C-type Y2O3, interstitial titanium, with the pure elements as reservoirs; r2SCAN with HSE06 band edges (remark: a lower state may be missing; an unsure finite-size correction; not checked against measurements); formation energy with the Fermi level at midgap 0.35 eV; most stable charge state with the Fermi level at midgap 3 e
monoclinic HfO2 [P21/c], interstitial phosphorus, with the pure elements as reservoirs; rev-vdW-DF2 with HSE06 band edges (remark: a lower state may be missing; not checked against measurements); formation energy with the Fermi level at midgap 3.03 eV; most stable charge state with the Fermi level at midgap 3 e
ZnTe [F-43m], Cr on Zn's site, with the pure elements as reservoirs; rev-vdW-DF2 with HSE06 band edges (remark: not checked against measurements); formation energy with the Fermi level at midgap 1.70 eV; most stable charge state with the Fermi level at midgap 0.00 e
zinc-blende InP, interstitial argon, with the pure elements as reservoirs; HSE06 (remark: a lower state may be missing; not checked against measurements); formation energy with the Fermi level at midgap 4.13 eV; most stable charge state with the Fermi level at midgap 0.00 e; formation energy at the VBM for charge state 0 4.13 eV
3R-MoS2, interstitial zinc, with the pure elements as reservoirs; r2SCAN+rVV10 with HSE06 band edges (remark: a lower state may be missing; not checked against measurements); formation energy with the Fermi level at midgap 1.50 eV; most stable charge state with the Fermi level at midgap 1 e
beta-Ga2O3 [C2/m], Ce on Ga's site, on the 4i site with 6 O neighbours at a mean 2.00 Å, with the pure elements as reservoirs; r2SCAN with HSE06 band edges (remark: not checked against measurements); formation energy with the Fermi level at midgap -3.54 eV; most stable charge state with the Fermi level at midgap 1 e
B-Ta2O5, interstitial molybdenum, with the pure elements as reservoirs; rev-vdW-DF2 with HSE06 band edges (remark: a lower state may be missing; an unsure finite-size correction; not checked against measurements); formation energy with the Fermi level at midgap -1.03 eV; most stable charge state with the Fermi level at midgap 5 e
Ga1 In1 O4 Zn1 [R3m], interstitial nitrogen, with the pure elements as reservoirs; rev-vdW-DF2 with HSE06 band edges (remark: a lower state may be missing; not checked against measurements); formation energy with the Fermi level at midgap 3.72 eV; most stable charge state with the Fermi level at midgap 1 e